CrGa2S4 (P-3m1), +1.5% biaxial strain in the (0001) plane; r2SCAN+rVV10 (remark: without LO-TO splitting); highest Γ-point phonon frequency: 379 cm-1
MgHg3Te4 (R3m); optB88-vdW (remark: doubtful: the cell isn't fully relaxed); heat of formation: -0.3 eV atom⁻¹